{"formula": "α-Bi2SeO5", "sg": "Aem2, orthorhombic", "case": "+4.5% (001) biaxial strain", "xc": "rVV10", "strain energy [meV atom⁻¹]": 15.03, "mean biaxial stress (tension positive) [GPa]": 2.823}
{"formula": "zircon-type HfSiO4", "case": "+3% biaxial strain in (001), no Poisson relaxation", "xc": "PET-OMat-S+D3(BJ) (machine-learned potential)", "strain energy [meV atom⁻¹]": 26.91, "mean biaxial stress (tension positive) [GPa]": 12.12}
{"formula": "zirconium oxide ZrO2", "sg": "P4_2/nmc, tetragonal", "case": "+4.5% shear, axes [100] and [001]", "xc": "PET-OMat-S+D3(BJ) (machine-learned potential)", "strain energy [meV atom⁻¹]": 2.173, "stress in shear [GPa]": 1.302}
{"formula": "rock-salt CaO", "sg": "Fm-3m", "case": "+1.6% uniaxial strain along [110], other dimensions held", "xc": "PET-OMat-S (machine-learned potential)", "strain energy [meV atom⁻¹]": 2.239, "stress along the uniaxial loading direction (positive for tension) [GPa]": 3.132}
{"formula": "Ga6P2AsSb3", "sg": "P3m1, trigonal", "case": "under uniaxial strain of +2.4% in the [0001] direction", "xc": "PET-MAD-S 1.6 (machine-learned potential)", "strain energy [meV atom⁻¹]": 4.812, "stress along the uniaxial loading direction (positive for tension) [GPa]": 2.605}
{"formula": "AlAsSiSe", "sg": "P3m1, trigonal", "case": "+2% strain along [11-20], no Poisson relaxation", "xc": "r2SCAN+D3(BJ)", "strain energy [meV atom⁻¹]": 3.589, "stress along the uniaxial loading direction (positive for tension) [GPa]": 2.366}
{"formula": "In3Al2PSb4", "sg": "R3m, rhombohedral", "case": "+1% (0001) biaxial strain", "xc": "PET-OMat-S (machine-learned potential)", "strain energy [meV atom⁻¹]": 1.791, "mean biaxial stress (tension positive) [GPa]": 0.895}
{"formula": "Ag3As11", "sg": "Cm", "case": "-1% biaxial strain in the (001) plane", "xc": "PBEsol", "strain energy [meV atom⁻¹]": 1.097}
{"formula": "BaAl2SiSe6", "sg": "P1, triclinic", "case": "-1.2% (010) biaxial strain", "xc": "MACE-MPA-0 (machine-learned potential)", "strain energy [meV atom⁻¹]": 1.323, "mean biaxial stress (tension positive) [GPa]": -0.646}
{"formula": "platinum sulfide PtS", "sg": "P4_2/mmc, tetragonal", "case": "+2.25% shear, axes [001] and [100]", "xc": "LAK", "strain energy [meV atom⁻¹]": 1.143, "stress in shear [GPa]": 0.740}
{"formula": "Ca2La4CoNi3", "sg": "Cm", "case": "+2% biaxial strain in the (001) plane", "xc": "PET-OMat-S (machine-learned potential)", "strain energy [meV atom⁻¹]": 3.717, "mean biaxial stress (tension positive) [GPa]": 1.074}
{"formula": "Rb2TiCl4Br2", "sg": "I4/mmm, tetragonal", "case": "+2.4% biaxial strain in (001), no Poisson relaxation", "xc": "PET-OMat-S+D3(BJ) (machine-learned potential)", "strain energy [meV atom⁻¹]": 3.151, "mean biaxial stress (tension positive) [GPa]": 0.675}
{"formula": "ZnMoN2", "sg": "P63/mmc", "case": "+0.75% biaxial strain in the (10-10) plane", "xc": "PBEsol", "strain energy [meV atom⁻¹]": 1.770, "mean biaxial stress (tension positive) [GPa]": 3.861}
{"formula": "InGa2BSb3P", "sg": "Cm, monoclinic", "case": "+2% (010) biaxial strain", "xc": "PBEsol", "remark": "doubtful", "strain energy [meV atom⁻¹]": 6.975}
{"formula": "molybdenum tungsten oxide MoW3O12", "sg": "Pm, monoclinic", "case": "+1.6% biaxial strain in (001), no Poisson relaxation", "xc": "PET-MAD-S 1.6 (machine-learned potential)", "strain energy [meV atom⁻¹]": 7.229, "mean biaxial stress (tension positive) [GPa]": 4.982}
{"formula": "Sc2CF2", "sg": "R-3m, rhombohedral", "case": "+0.75% (0001) biaxial strain", "xc": "rVV10", "strain energy [meV atom⁻¹]": 1.344, "mean biaxial stress (tension positive) [GPa]": 2.143}
{"formula": "GeSb2Te4", "sg": "R3m, rhombohedral", "case": "under uniaxial strain of +3% in the [11-20] direction", "xc": "LDA", "strain energy [meV atom⁻¹]": 4.922, "stress along the uniaxial loading direction (positive for tension) [GPa]": 1.725}
{"formula": "In2Ga2PAs3", "sg": "P3m1", "case": "+3.6% uniaxial strain along [0001], other dimensions held", "xc": "r2SCAN", "strain energy [meV atom⁻¹]": 13.54, "stress along the uniaxial loading direction (positive for tension) [GPa]": 4.635}
{"formula": "zirconium titanium platinum silicide ZrTiPt2Si2", "sg": "P-4m2, tetragonal", "case": "-2.4% (100) biaxial strain", "xc": "MS1", "strain energy [meV atom⁻¹]": 20.59, "mean biaxial stress (tension positive) [GPa]": -8.065}
{"formula": "B19 VPt", "case": "under uniaxial strain of +0.8% in the [010] direction", "xc": "MACE-MPA-0 (machine-learned potential)", "strain energy [meV atom⁻¹]": 0.993, "stress along the uniaxial loading direction (positive for tension) [GPa]": 2.731}
{"formula": "rock-salt NbC", "sg": "Fm-3m, cubic", "case": "+2% (110) biaxial strain", "xc": "PBEsol", "remark": "doubtful", "strain energy [meV atom⁻¹]": 16.86}
{"formula": "10H-SiC", "sg": "P3m1, trigonal", "case": "+1% biaxial strain in (10-10), no Poisson relaxation", "xc": "GFN1-xTB (tight binding)", "strain energy [meV atom⁻¹]": 3.512, "mean biaxial stress (tension positive) [GPa]": 4.880}
{"formula": "indium gallium phosphide InGa2P3", "sg": "P3m1, trigonal", "case": "+0.8% (0001) biaxial strain", "xc": "r2SCAN", "strain energy [meV atom⁻¹]": 1.513, "mean biaxial stress (tension positive) [GPa]": 1.400}
{"formula": "ZrGeO4", "sg": "I4_1/amd, tetragonal", "case": "+0.5% (001) biaxial strain", "xc": "rigid-ion Morse (force field)", "strain energy [meV atom⁻¹]": 0.911, "mean biaxial stress (tension positive) [GPa]": 2.457}